With r²SCAN+U, we obtain for RbCuFeF7 (space group C2) a largest atomic magnetic moment of 3.96 μB, a magnetization of 0.00 T and an energetic preference for ferromagnetism over the lowest-lying alternative ordering of -1 meV per magnetic atom.
Calculations on Cs2FeO(PO4) (space group Ama2) with r²SCAN+U yield a largest atomic magnetic moment of 3.67 μB, a magnetization of 0.00 T and an energetic preference for ferromagnetism over the lowest-lying alternative ordering of -218 meV per magnetic atom.